At the r²SCAN level, a (100)-oriented CuPSe surface in Pnma, No. 62 (Se-terminated, with Cu beneath) shows a work function of 4.56 eV.

According to r²SCAN, a (001)-oriented Zr₃RuO surface in Cmcm, No. 63 (terminated by a half layer of O, with Zr beneath) has a work function of 3.30 eV.

At the r²SCAN level, a (100)-oriented CuGa₂S₄ surface in P4̄2m, No. 111 (terminated by a half layer of Ga, with 2 S beneath) shows a work function of 6.00 eV.

According to r²SCAN, the (100) surface of La2Au4Zn3Al in P-4m2 (ending in LaAu2ZnAl over LaAu2Zn2) has a work function of 4.02 eV.

At the r²SCAN level, a (001)-oriented BaPd₂SbP surface in I4/mmm, No. 139 (terminated by a half layer of Ba, with Pd beneath) shows a work function of 1.40 eV.

According to r²SCAN, a (101̄1)-oriented Mg₅Pd₂ surface in P6₃/mmc, No. 194 (Mg-terminated, with Mg and 2 Pd beneath) has a work function of 3.60 eV.

According to r²SCAN, a (112̄0)-oriented Ba₅Mg₁₈Si₁₃ surface in P6̄2m, No. 189 (Ba-terminated, with 2 Mg, 2 Si, 2 Si and 2 Mg beneath) has a work function of 2.43 eV.

According to r²SCAN, a (101̄0)-oriented HfZrAu₂Ga₂ surface in P6̄m2, No. 187 (terminated by a half layer of Au, with 2 Ga beneath) has a work function of 4.28 eV.